Computed values

Mg₂TaN₃ in C2/c, no. 15
functional: r2SCAN
formation energy from the elements: -1.31 eV per atom

FeAl₁₂Mo₁₁O₃₆ in Cm, no. 8
functional: r2SCAN+U
incompressibility: 134 GPa

ZnGaSbTe in Pmm2, no. 25
functional: r2SCAN+rVV10
incompressibility: 53 GPa

Hf₁₄Ru₂₀Ga₁₁ in I4/m, no. 87
functional: r2SCAN
shear modulus G: 111 GPa
Young's modulus of elasticity: 282 GPa

La13Nd6O28 in R3m
functional: r2SCAN
formation energy from the elements: -3.60 eV per atom

VO₂F in C2/m, no. 12
functional: r2SCAN+rVV10
atomic volume: 14.7 Å³/atom

Sc₃S₄ in I4/mmm, no. 139
functional: r2SCAN
atomic volume: 19.7 Å³/atom

TlCu₆Cd₆Al₅S₁₈ in Cm, no. 8
functional: r2SCANh
atomic volume: 20.9 Å³/atom

CsZr₃N₄ in R3̄m, no. 166
functional: r2SCAN+rVV10
formation energy from the elements: -1.62 eV per atom

V₄P₃S in P6₃/mmc, no. 194, (101̄0)-oriented surface
functional: RPBE
ΔE_H (RPBE): -0.13 eV

K₂PbSnBr₂Cl₄ in P2₁/c, no. 14
functional: G0W0 with spin-orbit coupling
calculated energy band gap: 3.17 eV

Mg₂PdO₄ in Imma, no. 74
functional: r2SCAN
electronic part of the relative permittivity at the r²SCAN level: 4.92

MgHgSi2O6 in C2/c, (010) surface
functional: r2SCAN
ionisation energy: 7.14 eV

Co₂GaB₂ in Immm, no. 71
functional: r2SCAN
Wulff-averaged surface energy: 1.58 J/m^2
elongation of the equilibrium crystal shape: 1.06

SrHfO₃ in Pnma, no. 62
functional: r2SCAN+rVV10
magnetic moment: 0.00 μB/atom

CuGe₂P₃ in Cc, no. 9, (100)-oriented surface
functional: r2SCAN
remark: may be polar
surface formation energy: 0.97 J/m^2